Calculated properties

h-BN in P63/mmc, vacancy on the B sublattice, at the measured lattice, charge 0, spin 1/2, about C2v symmetry, nucleus: N with 3 B at 1.45 to 1.46 Å, 4.42 Å from the atom with the most spin, mean of 2 alike; PBEsol on HSE06 geometries (remark: may be spin-contaminated); ¹⁴N isotropic hyperfine coupling constant -7.08 MHz; axial part b of the ¹⁴N hyperfine interaction (A∥ = a_iso + 2b) -2.20 MHz; ¹⁴N nuclear quadrupole coupling constant 0.59 MHz; site spin magnetisation (Voronoi-cell integration) -0.035 electrons